Simulation summary

According to r2SCAN meta-GGA, Ti2TaCo (space group P4/mmm) has a lattice constant a of 2.996 Å, a lattice constant c of 6.775 Å, a density of 9.165 g/cm³, a mean distance to the nearest neighbour of 2.647 Å and a mean distance from Co to its 8 nearest neighbours of 2.576 Å.
At the r2SCAN meta-GGA level, a neutral As-site vacancy in AlB4N4As (space group I-4m2) (cell size N_atoms = 50) shows a mean outward shift of the defect site's first shell of neighbours of -0.271 Å and a largest shift of a host atom of 0.470 Å.
According to GAM, Zn substituting for Al (10-fold site) in Nb2Al3 (space group Fdd2) (1 in 18) has a density of states within about 0.4 eV of the Fermi level of 0.515 states/eV per atom.
According to DFT (PBEsol), Pd4S (space group P-42_1c) has a formation energy of -0.23 eV/atom. When it is measured, the formation enthalpy is -67 kJ/mol (298 K).
According to rev-vdW-DF2, a two-dimensional crystal of SnPtS2Se2 (space group C2/m) (number of layers: 2) has an ionization energy of 5.82 eV.
At the rVV10 level, Se-site Cl (next to 2 Ir and 1 Ni) in IrNiSe4 (space group C2/m) (substitution level 1/24) shows a substitution energy of -0.56 eV.
At the HISS level, the (0 1 0) face of Ca2AlSi (space group Amm2) (11.1 Å thin film) (remark: doubtful: it includes the strain energy of another functional's geometry) shows a surface energy of 0.93 J/m2.
At the r2SCAN meta-GGA level, the (010) surface of Ga3PAs2 (space group Cc) (17.8 Å film) shows an ionization energy of 5.24 eV.
According to AM05, AgSb3 (space group R-3m) has a density of states within about 0.4 eV of the Fermi level of 0.476 states/eV per atom.
At the DD-RSH-CAM level, K3ScH4F2 (space group P-1) shows a theoretical band gap of 6.59 eV.
According to HSE06 hybrid DFT, the (11-20) face of SrBeSbH (space group P3m1) (12.6 Å thin film) has a theoretical smallest direct gap of 2.131 eV.
At the HSE06 hybrid DFT level, a neutral Cu-site vacancy in Sc4PdCu2Ga (space group R-3m) (32-atom supercell, elemental reference states) (remark: doubtful: it includes the strain energy of another functional's geometry) shows a formation energy of 1.04 eV.
At the SCAN+rVV10 level, NiCu3Al2 (space group P3m1) shows a density of states within about 0.4 eV of the Fermi level of 0.496 states/eV per atom.
According to TASK, the (1 1 0) face of CaNbO4 (space group P-1) (7.5 Å thin film) has an electron affinity of 2.14 eV.
At the r2SCAN meta-GGA level, F substituting for S (next to 6 Hf) in HfZrCS (space group P-6m2) (1 in 8) shows a lattice constant a of 3.395 Å, a lattice constant c of 12.09 Å, a mean distance from the doped site to its 6 nearest neighbours of 2.687 Å and a change in volume per atom of -0.742 %.
According to BEEF-vdW, CuAgMnSiS4 (space group I-4) (remark: doubtful) has a mean electron effective mass of 3.71 m_e.
According to HSE06 hybrid DFT, the (110) surface of Rb2AgNiF6 (space group Fm-3m) (5.9 Å film) has an electron affinity of 4.84 eV.
At the HSE06 hybrid DFT level, PtAgF6 (space group P-31c) shows a formation energy of -1.26 eV/atom.
According to r2SCAN meta-GGA, Si-site Be in BaSi2 (space group P4_332) (12.5% Be doping) (remark: doubtful) has a net spin moment of the cell of 0.156 μB and a largest spin moment on one atom of 0.054 μB.
According to DFT-LDA, In-site Al in InGa3As2Sb2 (space group C2) (substitution level 1/4) (remark: doubtful: it includes the strain energy of another functional's geometry) has a substitution energy of -0.31 eV.
At the HSE06 hybrid DFT level, Zr3Se2 (space group Fmmm) shows a theoretical band gap of 0.00 eV.
According to PBEsol+DMFT, Ti3CrN4 (space group R-3m) has a largest lasting moment of a d shell in the paramagnet of 1.827 μB and a largest instantaneous moment of a d shell of 2.388 μB.
According to BLYP, Zr4InC2Se (space group P-6m2) has a density of states within about 0.4 eV of the Fermi level of 0.274 states/eV per atom.
According to r2SCAN meta-GGA, the (11-20) face of ZrPdAg (space group P6_3/mmc) (7.1 Å thin film) has a surface energy of 1.47 J/m2.